Compound  Space group  Method  Bulk modulus [GPa]
ordered CdS0.6Te0.4  I-4m2  PBE  45
Pd5PtGe3  Amm2  PET-OMat-S (machine-learned potential)  151